DFT results

compound & space group & system & functional & remark & substitutional energy [eV] \\
\hline
potassium lithium arsenide (KLi$_{2}$As) & R$\bar{3}$m, No. 166 & Ge$_\text{As}$, 1 in 16 & DFT-LDA & doubtful: it includes the strain energy of another functional's geometry & 2.22 \\